DFT results

| formula | symmetry | theory | result |
|---|---|---|---|
| monoclinic Cs2NpBr8 | #12 | r2SCAN+rVV10 | electron m* at 2° relative to [10−1] 3.5 m0; electron m* at 17° relative to [101] 9.4 m0 |
| hexagonal Ta4SiC2P | #187 | r2SCAN | reflectivity for light of wavelength 450 nm 49 %; reflectivity for light of wavelength 550 nm 56 %; reflectivity for light of wavelength 633 nm 56 %; reflectivity for light of wavelength 650 nm 56 % |
| KAgNpS3 | Cmcm | r2SCAN | elastic tensor component C44 6.9 GPa; elastic tensor component C55 29.1 GPa; elastic tensor component C66 14.3 GPa |
| orthorhombic BaCuScTe2Se | #63 | r2SCAN+rVV10 | average Ba Bader charge 1.40 e; average Cu Bader charge 0.26 e; average Sc Bader charge 1.73 e; average Te Bader charge -1.11 e; average Se Bader charge -1.17 e |
| tetragonal LaPd2O4 | #88 | r2SCAN | average La Bader charge 2.20 e; average Pd Bader charge 1.02 e; average O Bader charge -1.06 e |
| tetragonal Hf3Mn2Zn | #123 | r2SCAN | average Bader volume of Hf 16.5 Å3; average Bader volume of Mn 18.5 Å3; average Bader volume of Zn 19.3 Å3 |
| cubic YMg2Al | #216 | r2SCAN | imaginary part of the dielectric constant due to interband transitions at 0.5 eV 74; imaginary part of the dielectric constant due to interband transitions at 0.75 eV 89; imaginary part of the dielectric constant due to interband transitions at 1 eV 39; imaginary part of the dielectric constant due to interband transitions at 1.25 eV 15; imaginary part of the dielectric constant due to interband transitions at 1.5 eV 13; imaginary part of the dielectric constant due to interband transitions at 2 eV 25 |
| trigonal BaNpTaO6 | #163 | r2SCAN shifted to the HSE06 gap | RI at 589 nm (polarization ⊥ c) 2.07; real part of the refractive index for E ∥ c at 589 nm 1.84 |
| tetragonal FeAu4 | #139 | r2SCAN | average Fe Bader charge 0.79 e; average Au Bader charge -0.20 e |
| LaTiIr2Ga | I-4m2 | r2SCAN | density of states at the Fermi energy including spin-orbit interaction 0.76 per eV per atom |
| monoclinic SnP2O7 | #14 | r2SCAN | B_0 45 GPa |
| rhombohedral Ag2Zn4Al | #166 | r2SCAN | product of resistivity and electron mean free path along the least favourable axis 11.3 ×10⁻¹⁶ Ω m² |
| tetragonal Pt5AuZn4 | #123 | r2SCAN | density of states at the Fermi energy including spin-orbit interaction 0.27 per eV per atom |
| CuMgInF6 | P42nm | r2SCAN | total solar absorptance of an opaque surface 95 %; T_vis of a 10 nm film 93 %; width of the photon-energy range with hyperbolic dispersion 0.00 eV; interband ε_2 averaged over 800–2500 nm 0.77 |
| monoclinic CuGa5 | #11 | r2SCAN | average Bader volume of Cu 14.2 Å3; average Bader volume of Ga 18.0 Å3 |
| Ba2FeTiO6 | Fm-3m | r2SCAN+U | electron occupation of the 5p subshell per barium atom 5.9; mean energy of the filled barium 5p states measured from the valence band edge -10.01 eV; electron occupation of the 3d subshell per iron atom 5.6; mean energy of the filled iron 3d states measured from the valence band edge -5.72 eV; electron occupation of the 3d subshell per titanium atom 2.0; mean energy of the filled titanium 3d states measured from the valence band edge -2.96 eV |